Formula	Space group	System	Functional	Remark	Result	expt.
Al3InBAs5	R3m	(11-20) slab, slab thickness = 5.9 Å	DFT (LDA)	doubtful: the gap is so narrow that the bands may be crossed or inverted	computed smallest valence-to-conduction band gap at the same k-point 0.114 eV	-
Sn4InSr	Immm	(010) slab, slab thickness = 7.0 Å	DFT (r2SCAN)	doubtful: it includes the strain energy of another functional's geometry	surface energy σ 0.61 J m⁻²	-
InBiO4	Cmmm	-	EV93	doubtful: the k-points may have missed a band edge, or a crossing of bands	computed occupied-unoccupied gap 0.143 eV	-
Zn5Ag4	I4/mmm	(100) slab, slab thickness = 12.4 Å	DFT-PBEsol	-	surface energy σ 1.17 J m⁻²	-
D0c AlPt3	-	-	rev-vdW-DF2	-	mean density of states in a window of roughly ±0.4 eV centred on EF 0.503 states/eV per atom	-
Si2Se	-	ultrathin sheet	HISS	-	computed largest gap near EF 1.023 eV; computed occupied-unoccupied gap 1.023 eV	-
W2CrSe4Te2	P3m1	neutral Cr vacancy, 36-atom cell	PBEsol+DMFT	-	largest persistent d-electron local moment in the paramagnet 2.714 Bohr magnetons; largest instantaneous d-shell moment m_inst 3.113 Bohr magnetons	-
In8AuLa2	P4/mmm	Sr replacing La (Sr_La), 1 out of 8	HISS	-	mean density of states in a window of roughly ±0.4 eV centred on EF 0.344 states/eV per atom	-
Ni4Fe3Mn	P2/m	neutral Ni vacancy (V_Ni) (next to 4 Fe, 4 Mn and 4 Ni), supercell of 32 atoms	vdW-DF-cx	-	mean density of states in a window of roughly ±0.4 eV centred on EF 0.898 states/eV per atom; spin polarization near EF -35.49 %; net spin magnetisation per cell 55.81 Bohr magnetons; highest spin magnetic moment among all atomic sites 3.275 Bohr magnetons	-
Y3RhNi	P21/m	(010) surface, 7.9 Å film	HISS	doubtful: it includes the strain energy of another functional's geometry	surface energy σ 1.15 J m⁻²	-
MoWNbTa	Cmmm	-	DFT (r2SCAN)	-	cell length a 6.450 Å; cell parameter along the b axis 12.90 Å; length of lattice vector c 3.225 Å; mass per unit volume 13.71 g/cm3; nearest-neighbor distance averaged over all atoms 2.789 Å; mean bond length at the Nb site for 8-fold coordination 2.790 Å	MoWNbTa (bcc, Im-3m): density = 13.7 g/cm³
PbBiLaSnO6	R3	-	DFT-PBEsol	-	ΔEf -1.90 eV per atom	-
TiVFeCo	F-43m	(110) surface, 8.2 Å film	DFT (r2SCAN)	doubtful	computed E_gap 0.00 eV	-
Pd8YCaB2	P-31m	-	OFR2	-	mean density of states in a window of roughly ±0.4 eV centred on EF 0.304 states/eV per atom	-
Ga3Au4CaSr2	P-4m2	neutral Ca self-interstitial (Ca_i), supercell of 30 atoms	DFT (r2SCAN)	-	mean density of states in a window of roughly ±0.4 eV centred on EF 0.452 states/eV per atom	-
Sn3Pb4Se2Te5	Cm	Sb replacing Pb (Sb_Pb) (site 4 of 4), 1 out of 12	r2SCAN+rVV10	-	computed largest gap near EF 0.206 eV; computed occupied-unoccupied gap 0.000 eV	-
SnVNb14	P4/mmm	Mo replacing Nb (Mo_Nb) (site 3 of 5), 1 out of 28	DFT (r2SCAN)	-	cell length a 6.602 Å; length of lattice vector c 6.569 Å; ⟨d⟩ from the doped site to its 8 NNs 2.803 Å; relative change in mean atomic volume -0.479 %	-
Zn4SSe3	P-4m2	Al replacing Zn (Al_Zn) (next to 4 Se), 1 out of 16	DFT (r2SCAN)	-	cell length a 3.982 Å; length of lattice vector c 11.23 Å; ⟨d⟩ from the doped site to its 4 NNs 2.430 Å; relative change in mean atomic volume 1.587 %	-
Sr2P	R-3m	-	BLYP	-	mean density of states in a window of roughly ±0.2 eV centred on EF 0.491 states/eV per atom; average electron speed at the Fermi level 3.607 10⁵ m/s	-
YSc2Al	P4mm	(110) surface, 11.7 Å film	HSEsol	-	mean density of states in a window of roughly ±0.2 eV centred on EF 0.890 states/eV per atom	-
HgSbAs	R3m	(11-20) surface, 9.7 Å film	DFT-PBEsol	-	ionization potential 4.34 eV	-
AuPd2Ba4	R-3m	-	DFT (r2SCAN)	-	ΔEf -0.56 eV per atom	-
In2BaTe4	P4/nbm	-	PET-OMat-S (machine-learned potential)	-	lowest optical phonon frequency at Γ (imaginary shown as negative) 30.13 1/cm	-
PtSeS	P2/m	-	PET-OMAD-S (machine-learned potential)	doubtful: it includes the strain energy of another functional's geometry	formation energy referenced to the R-3m phases of PtS2 and PtSe2 4.506 meV/atom	-
Al6Ga2Co	Immm	-	TM	-	mean density of states in a window of roughly ±0.2 eV centred on EF 0.259 states/eV per atom	-
Ga5N2PAs2	R3m	(11-20) slab, slab thickness = 7.3 Å	WC	-	ionization potential 5.10 eV	-
BaBe2N2	I4/mcm	(101) surface, 7.0 Å film	hybrid DFT (HSE06)	-	CBM depth below vacuum 1.45 eV	-
NiPdGe	P-62m	(10-10) slab, slab thickness = 10.8 Å	r2SCAN+rVV10	-	E_vac − EF 4.72 eV	-
Al4InPSb4	I-4	As replacing Sb (As_Sb), 1 out of 12	TASK	-	computed largest gap near EF 2.001 eV; computed occupied-unoccupied gap 2.001 eV	-
NiAl2O4	I41/amd	Zn substituting for Ni, 1 in 4	DFT (r2SCAN)	-	spin polarization near EF -100 %; net spin magnetisation per cell 6 Bohr magnetons	-
SnPb3Te3S	Cm	-	PET-MAD-S 1.6 (machine-learned potential)	-	S-wave velocity of the polycrystalline material 1.238 km/s; θD from elastic constants 128.7 K	-
Cu2SrO3	Pmmn	-	DFT (LDA)	doubtful: it includes the strain energy of another functional's geometry	ΔEf -1.60 eV per atom	-